DFT results

With r²SCAN on r²SCAN+rVV10 geometries, we obtain for an N atom (bonded to 2 C and Sn, and to Cu of the surface; one of 2 alike) of intact adsorbed Sn(NMe2)4 on Cu(111) (clean surface) (adsorbed at a surface density of 0.67 × 10¹⁴ per cm²) (remark: partly dissociated, with a bond stretched by over 18%; at best metastable, as a reacted form is lower) a Bader charge of N (ground state) of -1.17 e, a Bader charge of N (with the core hole, counting its charge) of -1.18 e and an adsorbate's gain of Bader electrons with the core hole (which overstates the charge transfer) of 0.69.
Calculations on a surface N atom (bonded to H and 3 Ga; level with the adsorbate-free surface's top heavy atom) beside the adsorbed product of the step N2H4 → NHNH2* + H* (N2H4 dissociates at a bond to H) on bare GaN(10-10) (coverage 1.01 per nm²) with r²SCAN on r²SCAN+rVV10 geometries (remark: the product may have lower forms) yield a Bader charge of N (ground state) of -1.49 e and a Bader charge of N (with the core hole, counting its charge) of -1.32 e.
Calculations on an N atom (bonded to 2 C and Zr; accepting an H bond from O) of intact adsorbed ZrCp(NMe2)3 on amorphous Al2O3 with 7.2 OH groups/nm² (adsorbed at a surface density of 0.45 × 10¹⁴ per cm²) with r²SCAN on r²SCAN+rVV10 geometries (remark: one small patch, and a learned potential made the glass; the surface is metastable, as it has a lower form; at best metastable, as a reacted form is lower; a bond of the surface opens) yield a Bader charge of N (ground state) of -1.29 e, a Bader charge of N (with the core hole, counting its charge) of -1.22 e and an adsorbate's gain of Bader electrons with the core hole (which overstates the charge transfer) of 0.10.
With r²SCAN on r²SCAN+rVV10 geometries, we obtain for a surface N atom (bonded to H and Si, and to O of the adsorbate; 0.4 Å below the adsorbate-free surface's top heavy atom) beside reacted O3 (split into O (on N) and O2 (on Si)) on amorphous Si3N4 with 4.3 F and 4.3 NH per nm² (coverage 0.86 per nm²) (remark: one small patch, and a learned potential made the glass; the surface is metastable, as it has a lower form; other products may be lower) a Bader charge of N (ground state) of -0.74 e and a Bader charge of N (with the core hole, counting its charge) of -0.83 e.
Calculations on the Nb_Hf-N_i complex in monoclinic HfO2 (charge 0, on the O site with 3 Hf at 2.04 to 2.14 Å, atom: N with 1 O at 1.47 Å, 1 Nb at 2.02 Å and 2 Hf at 2.17 to 2.24 Å, part of the defect) with r²SCAN yield a Bader charge of N (ground state) of -0.84 e.
Calculations on the Mg_Al-Ti_Al complex in wurtzite AlN in P6_3mc (charge 0, atom: N with 1 Ti at 1.87 Å, 2 Al at 1.88 Å and 1 Mg at 2.07 Å, 1.9 Å from the defect) with r²SCAN yield a Bader charge of N (ground state) of -2.04 e and a change in the Bader charge of N (from the perfect crystal) of 0.36 e.
Calculations on a surface N atom (bonded to 3 Ti, and to Ti of the adsorbate; level with the adsorbate-free surface's top heavy atom) beside the adsorbed product of the step N-Ti(NEtMe)3* + NH3 → N-Ti(NH2)(NEtMe)2* + HNEtMe (earlier: Ti(NEtMe)4 binds at N-H and loses NEtMe as HNEtMe) on NH-terminated TiN(111) (1 ML of NH on the sites of the next N layer) (adsorbed at a surface density of 1.08 × 10¹⁴ per cm²) with r²SCAN on r²SCAN+rVV10 geometries (remark: an idealized termination; the product may have lower forms) yield a Bader charge of N (ground state) of -1.53 e and a Bader charge of N (with the core hole, counting its charge) of -1.34 e.
Calculations on an N atom (in C6H18N3Zr; bonded to 2 C and Zr, and to Ga of the surface) of the adsorbed product of the step O-H* + Zr(NMe2)4 → O-Zr(NMe2)3* + HNMe2 on hydroxylated (010) face of beta-Ga2O3 bearing 5.8 terminal and 5.8 bridging OH groups per square nanometer (adsorbed at a surface density of 0.73 × 10¹⁴ per cm²) with r²SCAN on r²SCAN+rVV10 geometries (remark: the product may have lower forms) yield a Bader charge of N (ground state) of -1.27 e, a Bader charge of N (with the core hole, counting its charge) of -1.21 e and an adsorbate's gain of Bader electrons with the core hole (which overstates the charge transfer) of 0.26.
Calculations on an N atom (in C4H13N2Si; bonded to 2 C and Si; one of 2 alike) of the adsorbed product of the step Ge-H* + SiH(NMe2)3 → Ge-SiH(NMe2)2* + HNMe2 on germanium (100) surface in the 2×1 reconstruction with one hydrogen atom bonded to each dimer atom (adsorbed at a surface density of 0.78 × 10¹⁴ per cm²) with r²SCAN on r²SCAN+rVV10 geometries (remark: the product may have lower forms) yield a Bader charge of N (ground state) of -1.56 e, a Bader charge of N (with the core hole, counting its charge) of -1.35 e and an adsorbate's gain of Bader electrons with the core hole (which overstates the charge transfer) of 0.37.
Calculations on an N atom (in C6H16HfN2; bonded to 2 C and Hf; accepting an H bond from O) of the adsorbed product of the step O-H* + O-Hf(NEtMe)3* → (O)2Hf(NEtMe)2* + HNEtMe (earlier: Hf(NEtMe)4 binds at O-H and loses NEtMe as HNEtMe) on monoclinic ZrO2(-111) hydroxylated to 4.5 bridged OH groups/nm² (adsorbed at a surface density of 0.75 × 10¹⁴ per cm²) with r²SCAN on r²SCAN+rVV10 geometries (remark: the product may have lower forms) yield a Bader charge of N (ground state) of -1.30 e, a Bader charge of N (with the core hole, counting its charge) of -1.20 e and an adsorbate's gain of Bader electrons with the core hole (which overstates the charge transfer) of 0.23.